Simulation summary

InGaZnO4 (amorphous, quench rate = 3 K/ps), O atom (bonded to 2 In and 2 Zn; 3.62 Å from the defect) at an O vacancy holding one H (charge +1; as H on metal; the missing O was bonded to 2 Ga and 1 Zn; nearest metals Ga at 1.8 Å, Ga at 2.0 Å, Zn at 2.7 Å, Zn at 2.9 Å and Zn at 3.2 Å)
functional: r2SCAN
remark: not checked against measurements; a learned potential made the glass; without the cell's charged background, about 0.2 eV higher per unit of positive charge; with the core hole its sign may differ
initial-state O 1s binding-energy shift (relative to its element's mean in the defect-free film): -0.09 eV
initial-state O 1s binding-energy shift (relative to the same atom without the defect): 0.10 eV